DFT results

Calculations on an O atom (bonded to 2 Ga and 1 Zn; 2.79 Å from the defect) at an O vacancy holding one H (charge +1; as H on metal; the missing O was bonded to 3 In and 1 Ga; nearest metals In at 2.1 Å, In at 2.2 Å, Ga at 2.3 Å, In at 2.3 Å and Ga at 3.3 Å) in amorphous InGaZnO4 with r2SCAN (remark: not checked against measurements; a learned potential made the glass; without the cell's charged background, about 0.2 eV higher per unit of positive charge; with the core hole its sign may differ) yield an O 1s XPS binding energy shift (initial-state approximation) referenced to the mean of all O sites in the defect-free film of 0.34 eV and an initial-state O 1s core-level binding energy shift relative to the same atom in the defect-free structure of -0.17 eV.
Calculations on RuO4 adsorbed on a full inhibitor layer of pivalic acid (bound by tBuCOOH → C5H9O2* + ½ H2; 3.9 per nm²), less one molecule per cell, on TiN (100), bare (1.78 nm² cell) with transition-state theory on optB88-vdW//r²SCAN+rVV10 (remark: not checked against measurements; its electronic state is in doubt; with estimated vibrations) yield an Arrhenius activation energy for molecular desorption (250 °C) of 3.95 eV, a log10 of the first-order rate constant for molecular desorption in s⁻¹ at 150 °C of -29.3, a log10 of the first-order rate constant for molecular desorption in s⁻¹ at 250 °C of -20.3 and a log10 of the first-order rate constant for molecular desorption in s⁻¹ at 350 °C of -14.2.